A Hf atom occupying an Al lattice site neighboring interstitial H (Hf$_{Al}$–H$_{i}$) in corundum (alumina) (charge -1, spin 1/2, about C1 symmetry, nucleus: O with 3 Al at 1.81 to 1.91 Å and 1 Hf at 2.09 Å, 2.09 Å from the atom with the most spin) was studied in r2SCAN on HSE06 geometries (remark: the sign means little, as η is near 1), where its nuclear quadrupole coupling constant of ¹⁷O equals 2.67 MHz.

La on Hf's site next to Ta on Hf's site in monoclinic HfO2 (space group P21/c) (charge -1, spin 1/2, about C1 symmetry, nucleus: O with 1 Ta at 2.04 Å and 2 Hf at 2.08 to 2.13 Å, 2.04 Å from the atom with the most spin) was studied in DD-PBE0 on HSE06 geometries (remark: the sign means little, as η is near 1), where its nuclear quadrupole coupling constant of ¹⁷O equals -1.76 MHz.

C on O's site next to Ge on Zr's site in monoclinic ZrO2 (space group P21/c) (charge -1, spin 1/2, on the O site with 4 Zr at a mean 2.21 Å, about C1 symmetry, nucleus: O with 3 Zr at 2.08 to 2.15 Å, 2.61 Å from the atom with the most spin) was studied in r2SCAN on HSE06 geometries (remark: this charge is never the stable one), where its nuclear quadrupole coupling constant of ¹⁷O equals 1.35 MHz and its Voronoi spin population of the atom equals 0.072 electrons.